Calculated properties

With HSE06 + SOC, we obtain for p-type carriers in Ca2HfSnO6 (P2_1/c) a Seebeck coefficient S at T = 600 K and doping concentration 1e+18 cm⁻³ of 860 μV K⁻¹, a Seebeck coefficient S at T = 600 K and doping concentration 1e+19 cm⁻³ of 662 μV K⁻¹, a Seebeck coefficient S at T = 600 K and doping concentration 1e+20 cm⁻³ of 464 μV K⁻¹ and a Seebeck coefficient S at T = 600 K and doping concentration 1e+21 cm⁻³ of 267 μV K⁻¹.
Calculations on electron transport in η-Ta2N3 with HSE06 + SOC yield a Seebeck coefficient S at T = 600 K and doping concentration 1e+18 cm⁻³ of 11 μV K⁻¹, a Seebeck coefficient S at T = 600 K and doping concentration 1e+19 cm⁻³ of 11 μV K⁻¹, a Seebeck coefficient S at T = 600 K and doping concentration 1e+20 cm⁻³ of 12 μV K⁻¹ and a Seebeck coefficient S at T = 600 K and doping concentration 1e+21 cm⁻³ of 14 μV K⁻¹.
Calculations on holes in K2SnCl6 (P21/c) with r2SCAN + SOC yield a Seebeck coefficient S at T = 600 K and doping concentration 1e+18 cm⁻³ of 799 μV K⁻¹, a Seebeck coefficient S at T = 600 K and doping concentration 1e+19 cm⁻³ of 600 μV K⁻¹, a Seebeck coefficient S at T = 600 K and doping concentration 1e+20 cm⁻³ of 402 μV K⁻¹ and a Seebeck coefficient S at T = 600 K and doping concentration 1e+21 cm⁻³ of 206 μV K⁻¹.
Calculations on holes in BiI3 (P-31m) with r2SCAN + SOC (remark: The undoped crystal's own electrons and holes change the coefficient by 10 μV/K or more up to 10¹⁸ per cm³ at 900 K, and the second set's often at heavier doping and lower temperature too. Those values hang on the gap, and on giving electrons and holes the same relaxation time. r2SCAN usually makes a gap too narrow. HSE06 gives these bands a gap of 1.53 eV) yield a Seebeck coefficient S at T = 600 K and doping concentration 1e+18 cm⁻³ of 733 μV K⁻¹, a Seebeck coefficient S at T = 600 K and doping concentration 1e+19 cm⁻³ of 535 μV K⁻¹, a Seebeck coefficient S at T = 600 K and doping concentration 1e+20 cm⁻³ of 339 μV K⁻¹ and a Seebeck coefficient S at T = 600 K and doping concentration 1e+21 cm⁻³ of 156 μV K⁻¹.